DFT results

Crystal	Space group	System	Functional	Remark	Result	experiment
Cu3 Sn1	P6<sub>3</sub>/mmc	-	DFT (LDA)	-	R(589 nm) 68.29 %; real part of the complex refractive index at 589 nm 2.514; 589 nm extinction coefficient 4.400; real part of the complex refractive index at 193 nm 1.161; 193 nm extinction coefficient 2.125	-
TaW	Pm-3m	-	DFT (r2SCAN)	-	R(589 nm) 47.54 %; real part of the complex refractive index at 193 nm 1.823	-
B1 cadmium telluride	-	-	DFT (LDA)	-	R(589 nm) 44.61 %; real part of the complex refractive index at 589 nm 4.810; 589 nm extinction coefficient 0.989; real part of the complex refractive index at 193 nm 1.649; 193 nm extinction coefficient 1.599	CdTe (phase not stated): refractive index = 2.6496 (at 10000 nm, 80 K)
Ag2 Ca1	P6/mmm	-	DFT (r2SCAN)	-	R(589 nm) 62.91 %; real part of the complex refractive index at 589 nm 1.705; 589 nm extinction coefficient 3.327; real part of the complex refractive index at 193 nm 1.173; 193 nm extinction coefficient 1.435	-
SnMoO4	I41md	-	DFT (PBEsol)	-	R(589 nm) 15.49 %; real part of the complex refractive index at 589 nm 2.264; 589 nm extinction coefficient 0.247; real part of the complex refractive index at 193 nm 2.168; 193 nm extinction coefficient 1.112	-
HfAuGeSi	P4/nmm	-	DFT (r2SCAN)	-	R(589 nm) 58.19 %; real part of the complex refractive index at 589 nm 3.207; 589 nm extinction coefficient 3.603; real part of the complex refractive index at 193 nm 1.448; 193 nm extinction coefficient 2.415	-
Al4 As1 N2 P1	Amm2	-	r2SCAN+rVV10	-	R(589 nm) 20.77 %; real part of the complex refractive index at 589 nm 2.653; 589 nm extinction coefficient 0.222; real part of the complex refractive index at 193 nm 2.688; 193 nm extinction coefficient 2.235	-
orthorhombic MnCoGe	-	-	DFT (r2SCAN)	-	R(589 nm) 56.00 %; real part of the complex refractive index at 589 nm 3.441; real part of the complex refractive index at 193 nm 1.832; 193 nm extinction coefficient 1.912	-
Cu3 Ni1	I4/mmm	-	DFT (r2SCAN)	-	R(589 nm) 63.53 %; real part of the complex refractive index at 589 nm 2.311; 589 nm extinction coefficient 3.793; real part of the complex refractive index at 193 nm 1.151; 193 nm extinction coefficient 1.834	-
Hf2 Si2 Ta1 W1	Pmn2<sub>1</sub>	superlattice, 2/2 stacking	r2SCAN+rVV10	-	R(589 nm) 53.06 %; real part of the complex refractive index at 589 nm 3.664; 589 nm extinction coefficient 3.077; real part of the complex refractive index at 193 nm 1.988; 193 nm extinction coefficient 2.091	-
Hg3ZnSeSTe2	P3m1	2 + 2 superlattice	DFT (PBEsol)	-	R(589 nm) 33.07 %; real part of the complex refractive index at 589 nm 3.495; 589 nm extinction coefficient 0.826; real part of the complex refractive index at 193 nm 1.625; 193 nm extinction coefficient 2.015	-
Cu2 Mg1 S2 Se2 Sn1	P2	superlattice, 1/1 stacking	DFT (PBEsol)	-	R(589 nm) 24.79 %; real part of the complex refractive index at 589 nm 2.757; 589 nm extinction coefficient 0.740; real part of the complex refractive index at 193 nm 2.257; 193 nm extinction coefficient 2.026	-
VRu2Si	Fm-3m	-	DFT (r2SCAN)	not the ground state	R(589 nm) 55.39 %; real part of the complex refractive index at 589 nm 5.976; 589 nm extinction coefficient 2.218; real part of the complex refractive index at 193 nm 1.217	-
Ni2Pd2Si	Cmmm	1 + 1 superlattice	DFT (PBEsol)	-	R(589 nm) 57.79 %; real part of the complex refractive index at 589 nm 2.498; 589 nm extinction coefficient 3.382; real part of the complex refractive index at 193 nm 1.286; 193 nm extinction coefficient 1.736	-
ordered ZrIn<sub>0.5</sub>Ga<sub>0.5</sub>	Cmmm	-	r2SCAN+rVV10	-	R(589 nm) 47.91 %; real part of the complex refractive index at 589 nm 3.135; 589 nm extinction coefficient 2.642; real part of the complex refractive index at 193 nm 1.591; 193 nm extinction coefficient 2.594	-
Br1 Cl1 H2 O2 Pb1 Sr1	P3m1	superlattice, 2/2 stacking	HSE06+BSE	-	R(589 nm) 12.98 %; real part of the complex refractive index at 589 nm 2.126	-